Computed values

Compound	Symmetry	Case	Theory	Largest local magnetic moment (spin contribution) [μ_B]
Rb2TiF5	No. 71	(1 0 0)-oriented surface, d_slab = 10.0 Å	r2SCAN meta-GGA	0.775
CuSO4	No. 112	(1 0 1)-oriented surface, d_slab = 7.9 Å	HSEsol	0.731